Calculated properties

At the DFT (r2SCAN) level, an O atom (neighbours Ga at 1.87 Å (which has 4 O), Ga at 1.88 Å (3 O), In at 2.15 Å (5 O); 3.97 Å from the defect) at an O vacancy holding one H (charge 0; as H on metal; the missing O was bonded to 3 In and 1 Ga; nearest metals In at 2.1 Å, In at 2.4 Å, Ga at 2.6 Å, In at 3.0 Å and In at 3.0 Å) in amorphous In-Ga-Zn-O (In:Ga:Zn = 4:1:1) (remark: a learned potential made the glass; this form is never the stable one in HSE06) shows a s-orbital spin population in the atom's PAW sphere of 0.005 electrons and a l = 1 projected spin population in the atom's PAW augmentation sphere of 0.054 electrons. At the HSE06 on r2SCAN geometries level, a Zn atom (neighbours O at 1.89, 1.91 and 1.93 Å; nearest metal Ga at 2.97 Å; 2.3 Å from the defect) at an O vacancy (charge +1; the missing O was bonded to 1 Ga and 2 Zn; nearest metals Ga at 1.9 Å, Zn at 2.3 Å, Zn at 2.5 Å, Ga at 3.3 Å and Ga at 3.5 Å) in amorphous GaZnO_x (Ga/Zn = 5/1) (remark: a learned potential made the glass; this form is never the stable one in HSE06) shows a s-orbital spin population in the atom's PAW sphere of 0.006 electrons, a l = 1 projected spin population in the atom's PAW augmentation sphere of 0.010 electrons and a d-orbital spin population in the atom's PAW sphere of 0.005 electrons. At the LAK on r2SCAN geometries level, an O atom (neighbours Ga at 1.81 Å (which has 4 O), Zn at 1.95 Å (4 O), In at 2.06 Å (4 O); 2.67 Å from the defect) at an O vacancy (charge +1; the missing O was bonded to 2 In and 1 Zn; nearest metals In at 1.9 Å, In at 1.9 Å, Zn at 2.9 Å, Zn at 3.4 Å and Ga at 3.6 Å) in InGaZnO$_4$ in the amorphous state (remark: a learned potential made the glass; this form is never the stable one in HSE06) shows a s-orbital spin population in the atom's PAW sphere of 0.005 electrons and a l = 1 projected spin population in the atom's PAW augmentation sphere of 0.071 electrons. At the LAK on r2SCAN geometries level, an O atom (neighbours Ga at 1.81 Å (which has 3 O), Ga at 1.86 Å (4 O), Zn at 2.18 Å (5 O); 3.13 Å from the defect) at an O vacancy holding one H (charge 0; as H on metal; the missing O was bonded to 2 Ga and 1 Zn; nearest metals Zn at 1.6 Å, Ga at 1.8 Å, Zn at 3.0 Å, Ga at 3.0 Å and Zn at 3.4 Å) in amorphous GaZnO_x (Ga/Zn = 1/2) (remark: a learned potential made the glass; this form is never the stable one in HSE06) shows a s-orbital spin population in the atom's PAW sphere of 0.003 electrons and a l = 1 projected spin population in the atom's PAW augmentation sphere of 0.067 electrons. At the HSE06 on r2SCAN geometries level, an In atom (neighbours O at 2.11, 2.14, 2.16, 2.21, 2.27 and 2.29 Å; nearest metal Zn at 2.85 Å; 3.87 Å from the defect) at interstitial H (charge 0; as H on metal; nearest metals Zn at 1.7 Å, Zn at 2.3 Å, In at 2.7 Å, Ga at 2.7 Å and Zn at 3.0 Å) in amorphous In-Ga-Zn-O (In:Ga:Zn = 1:1:2) (remark: a learned potential made the glass; this form is never the stable one in HSE06) shows a s-orbital spin population in the atom's PAW sphere of -0.001 electrons, a l = 1 projected spin population in the atom's PAW augmentation sphere of -0.001 electrons and a d-orbital spin population in the atom's PAW sphere of 0.001 electrons. At the DFT (r2SCAN) level, an O atom (neighbours Zn at 1.94 Å (which has 3 O), Zn at 2.06 Å (4 O), In at 2.11 Å (5 O), In at 2.22 Å (5 O); 2.9 Å from the defect) at an O vacancy (charge +1; the missing O was bonded to 1 In and 3 Zn; nearest metals Zn at 1.9 Å, Zn at 2.0 Å, Zn at 2.4 Å, In at 2.6 Å and Zn at 3.1 Å) in amorphous InZnO_x (In/Zn = 1/3) (remark: a learned potential made the glass; it may ionize in a larger cell; this form is never the stable one in HSE06) shows a s-orbital spin population in the atom's PAW sphere of 0.005 electrons and a l = 1 projected spin population in the atom's PAW augmentation sphere of 0.028 electrons. At the HSE06 on r2SCAN geometries level, a Ga atom (neighbours O at 1.82, 1.85, 1.86 and 1.87 Å; nearest metal Ga at 3.05 Å; 4.58 Å from the defect) at an O vacancy (charge +1; the missing O was bonded to 3 Ga; nearest metals Ga at 1.8 Å, Ga at 2.0 Å, Ga at 2.5 Å, In at 3.4 Å and Ga at 3.9 Å) in amorphous InGaO_x (In/Ga = 1/1) (remark: a learned potential made the glass; it may ionize in a larger cell; this form is never the stable one in HSE06) shows a s-orbital spin population in the atom's PAW sphere of 0.006 electrons, a l = 1 projected spin population in the atom's PAW augmentation sphere of 0.005 electrons and a d-orbital spin population in the atom's PAW sphere of 0.001 electrons. At the LAK on r2SCAN geometries level, a Ga atom (neighbours O at 1.87, 1.91 and 1.92 Å; H at 2.16 Å; nearest metal Ga at 2.81 Å; 1.84 Å from the defect) with the most spin in its sphere at an O vacancy holding one H (charge 0; as H on metal; the missing O was bonded to 3 Ga; nearest metals Ga at 1.8 Å, Ga at 1.9 Å, Ga at 2.1 Å, Ga at 3.1 Å and Ga at 3.3 Å) in Ga$_2$O$_3$ in the amorphous state (remark: a learned potential made the glass; this form is never the stable one in HSE06) shows a s-orbital spin population in the atom's PAW sphere of 0.122 electrons, a l = 1 projected spin population in the atom's PAW augmentation sphere of 0.086 electrons and a d-orbital spin population in the atom's PAW sphere of 0.002 electrons. According to LAK on r2SCAN geometries, a Ga atom (neighbours O at 1.84, 1.85, 1.86 and 1.89 Å; nearest metal Ga at 3.28 Å; 3.02 Å from the defect) at interstitial H (charge 0; as unbonded H; nearest metals Ga at 2.2 Å, Ga at 2.9 Å, Ga at 3.0 Å, Ga at 3.1 Å and Ga at 3.1 Å) in amorphous InGaO_x (In/Ga = 1/5) (remark: a learned potential made the glass; this form is never the stable one in HSE06) has a s-orbital spin population in the atom's PAW sphere of -0.001 electrons, a l = 1 projected spin population in the atom's PAW augmentation sphere of -0.001 electrons and a d-orbital spin population in the atom's PAW sphere of 0.000 electrons. At the DFT (r2SCAN) level, an In atom (neighbours O at 2.13, 2.13, 2.14 and 2.24 Å; nearest metal Zn at 2.81 Å; 2.28 Å from the defect) with the most spin in its sphere at an O vacancy holding one H (charge 0; as H on metal; the missing O was bonded to 2 In and 1 Zn; nearest metals In at 2.3 Å, Zn at 2.5 Å, Zn at 2.6 Å, In at 2.7 Å and In at 2.8 Å) in amorphous InZnO_x (In/Zn = 1/5) (remark: a learned potential made the glass; the structure isn't a minimum in HSE06; this form is never the stable one in HSE06) shows a s-orbital spin population in the atom's PAW sphere of 0.078 electrons, a l = 1 projected spin population in the atom's PAW augmentation sphere of 0.089 electrons and a d-orbital spin population in the atom's PAW sphere of 0.009 electrons. According to HSE06 on r2SCAN geometries, a Zn atom (neighbours O at 1.98, 1.98 and 1.99 Å; nearest metal Ga at 2.90 Å; 1.92 Å from the defect) at an O vacancy holding one H (charge 0; as H on metal; the missing O was bonded to 1 Ga and 2 Zn; nearest metals Ga at 1.8 Å, Zn at 1.9 Å, Zn at 2.1 Å, Zn at 3.2 Å and Zn at 3.2 Å) in amorphous In-Ga-Zn-O (In:Ga:Zn = 1:1:4) (remark: a learned potential made the glass; this form is never the stable one in HSE06) has a s-orbital spin population in the atom's PAW sphere of 0.026 electrons, a l = 1 projected spin population in the atom's PAW augmentation sphere of 0.030 electrons and a d-orbital spin population in the atom's PAW sphere of 0.011 electrons. At the DFT (r2SCAN) level, a Zn atom (neighbours O at 1.96, 1.99, 2.13 and 2.22 Å; H at 1.86 Å; nearest metal Zn at 2.77 Å; 1.86 Å from the defect) at an O vacancy holding one H (charge 0; as H on metal; the missing O was bonded to 4 Zn; nearest metals Zn at 1.9 Å, Zn at 1.9 Å, Zn at 1.9 Å, Zn at 2.7 Å and Zn at 2.9 Å) in amorphous GaZnO_x (Ga/Zn = 1/5) (remark: a learned potential made the glass; it may ionize in a larger cell; this form is never the stable one in HSE06) shows a s-orbital spin population in the atom's PAW sphere of 0.007 electrons, a l = 1 projected spin population in the atom's PAW augmentation sphere of 0.008 electrons and a d-orbital spin population in the atom's PAW sphere of 0.004 electrons. At the DFT (r2SCAN) level, an O atom (neighbours Zn at 1.99 Å (which has 4 O), In at 2.10 Å (4 O), In at 2.13 Å (6 O), In at 2.54 Å (7 O); 3.53 Å from the defect) at an O vacancy (charge +1; the missing O was bonded to 3 In and 1 Ga; nearest metals In at 2.0 Å, In at 2.2 Å, In at 2.3 Å, Ga at 2.9 Å and Zn at 3.2 Å) in amorphous In-Ga-Zn oxide (In:Ga:Zn = 3:1:2) (remark: a learned potential made the glass; this form is never the stable one in HSE06) shows a s-orbital spin population in the atom's PAW sphere of 0.005 electrons and a l = 1 projected spin population in the atom's PAW augmentation sphere of 0.076 electrons. At the DFT (r2SCAN) level, a Zn atom (neighbours O at 1.90, 1.98 and 2.00 Å; nearest metal Zn at 2.80 Å; 1.91 Å from the defect) at an O vacancy (charge +1; the missing O was bonded to 1 In and 2 Zn; nearest metals Zn at 1.7 Å, Zn at 1.9 Å, In at 2.4 Å, In at 3.4 Å and Zn at 3.6 Å) in amorphous InZnO_x (In/Zn = 1/1) (remark: a learned potential made the glass; it may ionize in a larger cell; this form is never the stable one in HSE06) shows a s-orbital spin population in the atom's PAW sphere of 0.036 electrons, a l = 1 projected spin population in the atom's PAW augmentation sphere of 0.044 electrons and a d-orbital spin population in the atom's PAW sphere of 0.009 electrons. According to DFT (r2SCAN), a Ga atom (neighbours O at 1.82, 1.83 and 1.92 Å; nearest metal Ga at 3.11 Å; 1.88 Å from the defect) with the most spin in its sphere at an O vacancy (charge +1; the missing O was bonded to 2 Ga and 1 Zn; nearest metals Ga at 1.9 Å, Ga at 1.9 Å, Ga at 3.5 Å, Ga at 3.6 Å and Zn at 3.6 Å) in amorphous GaZnO_x (Ga/Zn = 1/1) (remark: a learned potential made the glass; the structure isn't a minimum in HSE06; this form is never the stable one in HSE06) has a s-orbital spin population in the atom's PAW sphere of 0.080 electrons, a l = 1 projected spin population in the atom's PAW augmentation sphere of 0.097 electrons and a d-orbital spin population in the atom's PAW sphere of 0.008 electrons. According to LAK on r2SCAN geometries, an O atom (neighbours Zn at 2.03 Å (which has 4 O), In at 2.12 Å (6 O), Zn at 2.16 Å (5 O), In at 2.20 Å (5 O); H at 2.27 Å; 2.27 Å from the defect) at interstitial H (charge 0; as H on metal; nearest metals Zn at 1.8 Å, Zn at 1.9 Å, In at 2.1 Å, Zn at 2.1 Å and In at 3.2 Å) in amorphous In-Ga-Zn-O (In:Ga:Zn = 5:1:6) (remark: a learned potential made the glass; the structure isn't a minimum in HSE06; this form is never the stable one in HSE06) has a s-orbital spin population in the atom's PAW sphere of 0.004 electrons and a l = 1 projected spin population in the atom's PAW augmentation sphere of 0.116 electrons. At the DFT (r2SCAN) level, an In atom (neighbours O at 2.07, 2.08, 2.09, 2.10 and 2.29 Å; nearest metal Ga at 3.05 Å; 6.28 Å from the defect) at an O vacancy holding one H (charge 0; as H on metal; the missing O was bonded to 1 In, 1 Ga and 2 Zn; nearest metals Zn at 1.7 Å, Zn at 1.9 Å, Ga at 2.2 Å, In at 2.4 Å and Ga at 3.5 Å) in amorphous In-Ga-Zn-O (In:Ga:Zn = 1:4:1) (remark: a learned potential made the glass; this form is never the stable one in HSE06) shows a s-orbital spin population in the atom's PAW sphere of 0.003 electrons, a l = 1 projected spin population in the atom's PAW augmentation sphere of 0.002 electrons and a d-orbital spin population in the atom's PAW sphere of 0.001 electrons.